{"compound": "flake-C13 adsorbed on Ru(0001)", "system": "flake-C13: three fused rings of six bare carbon atoms, around one that they share", "method": "r2SCAN+rVV10//rev-vdW-DF2", "remark": "the same calculation in rev-vdW-DF2 missed its lab check", "E_f (vs. CH4(g), H2(g)) [eV]": 22.00}
{"compound": "CHNH on Ir(111)", "method": "rev-vdW-DF2", "remark": "this method missed its lab check", "formation energy E_f with respect to gaseous CH4, NH3 and H2 [eV]": 0.83}
{"compound": "Ti(C2H4)I3 surface species on an Al3Ti(110) slab with aluminum termination", "method": "optB88-vdW//rev-vdW-DF2", "remark": "the same calculation in rev-vdW-DF2 missed its lab check; some starts fell apart, so it may be short-lived", "ΔE_form (ref. Ti(s), CH4(g), HI(g), H2(g)) [eV]": -4.02}
{"compound": "Ni(cyclo[C(CHCH3)CHCHCHCH]) adsorbed on Si-terminated NiSi2(111)", "method": "rev-vdW-DF2", "remark": "this method missed its lab check; a bond is so stretched that an adsorbate may be little more than its pieces", "reaction energy of formation from solid nickel, gaseous CH4 and gaseous H2 [eV]": 5.74}
{"compound": "CH3CH on Mo(111)", "method": "r2SCAN+rVV10//rev-vdW-DF2", "remark": "the same calculation in rev-vdW-DF2 missed its lab check", "E_f (vs. CH4(g), H2(g)) [eV]": 1.25}
{"compound": "one excess H2O in molecular or dissociated (2 OH) form in a-InGaZnO4 generated by melt quenching at 3 K/ps", "system": "at a site beside a void where it rests at charge 0 as two hydroxyls, with O bonded to Ga at 1.92 Å, Zn at 1.96 Å, and O bonded to Ga at 1.92 Å, Zn at 2.06 Å, In at 2.28 Å, Fermi level at the conduction band minimum, against water vapour", "method": "HSE", "remark": "a learned potential made the glass; not checked against measurements, and a related check on crystals missed; without dispersion; one site in one model", "energy of formation for charge state 0 [eV]": -1.28}
{"compound": "CCHCHCC on Cu(111)", "method": "RPBE//rev-vdW-DF2", "remark": "the same calculation in rev-vdW-DF2 missed its lab check", "E_f (vs. CH4(g), H2(g)) [eV]": 9.84}
{"compound": "CHCHCHCHC adsorbed on the Al/Rh-terminated RhAl(110) surface", "method": "optB88-vdW//rev-vdW-DF2", "remark": "the same calculation in rev-vdW-DF2 missed its lab check", "E_f (vs. CH4(g), H2(g)) [eV]": 6.42}
{"compound": "Si3N4/Si(001) interface with a nearby nitrogen vacancy", "system": "4.3 Å into the amorphous Si3N4 from interface 2, at a site bonded to 3 Si, Fermi level at the VBM of Si, against N2 molecules", "method": "HISS", "remark": "one site in one model; not checked against measurements", "formation energy for a defect charge of +1 [eV]": 4.62, "formation energy for a defect charge of 0 [eV]": 5.44, "formation energy for a defect charge of -1 [eV]": 7.23}
{"compound": "substitutional hydrogen on an oxygen site, H_O, in amorphous indium gallium zinc oxide (In:Ga:Zn = 10:1:1)", "system": "mean over sites, Fermi level at the conduction band minimum, against ½O2 and ½H2", "method": "HISS", "remark": "a learned potential made the glass; not checked against measurements; some of its traps are shallow in r2SCAN, and may ionise in a larger cell", "energy of formation for charge state -1 [eV]": 4.89}
{"compound": "Ru(dmbd) adsorbed on Ru/Si-terminated CsCl-type RuSi(110)", "system": "dmbd: 2,3-dimethylbutadiene", "method": "r2SCAN+rVV10//rev-vdW-DF2", "remark": "the same calculation in rev-vdW-DF2 missed its lab check", "reaction energy of formation from solid ruthenium, gaseous CH4 and gaseous H2 [eV]": 5.48}
{"compound": "fluorine substituting for oxygen in amorphous indium gallium zinc oxide (In:Ga:Zn = 2:1:1)", "system": "at an O site originally bonded to Ga at 1.87 Å, In at 2.10 Å, In at 2.25 Å, Fermi level at the conduction band minimum, against ½F2 and ½O2", "method": "HISS", "remark": "a learned potential made the glass; not checked against measurements; one site in one model", "energy of formation for charge state +1 [eV]": -0.88, "energy of formation for charge state -1 [eV]": 0.70}
{"compound": "adsorbed Si2 on the Si-terminated (011) facet of PtSi (axes chosen so that b < a < c)", "method": "optB88-vdW//rev-vdW-DF2", "remark": "the same calculation in rev-vdW-DF2 missed its lab check", "E_f (vs. SiH4(g), H2(g)) [eV]": 0.01}
{"compound": "O-vacancy defect in amorphous In2O3", "system": "mean over sites, Fermi level at the conduction band minimum, against ½O2", "method": "HSE", "remark": "a learned potential made the glass; not checked against measurements", "energy of formation for charge state +2 [eV]": 1.88}
{"compound": "N on O's site in amorphous In-Ga-Zn oxide (In:Ga:Zn = 1:3:2)", "system": "at an O site originally bonded to Ga at 1.84 Å, Zn at 1.98 Å, Ga at 2.01 Å, Zn at 2.16 Å, Fermi level at the conduction band minimum, against ½N2 and ½O2", "method": "HSE06 (relaxed in HSE06)", "remark": "a learned potential made the glass; not checked against measurements, and a related check on crystals missed; one site in one model", "energy of formation for charge state +1 [eV]": 5.30, "energy of formation for charge state 0 [eV]": 4.60, "energy of formation for charge state -1 [eV]": 3.14}
{"compound": "NH2NH adsorbed on F-precovered Rh(111) with 11.9 F atoms per nm²", "system": "1.01 nm² cell", "method": "r2SCAN+rVV10//rev-vdW-DF2", "remark": "the same calculation in rev-vdW-DF2 missed its lab check on clean surfaces; the slab's lower magnetic state isn't used", "E_f (vs. NH3(g), H2(g)) [eV]": -0.27, "ΔE_ads relative to the clean surface (positive = weaker adsorption) [eV]": -0.70}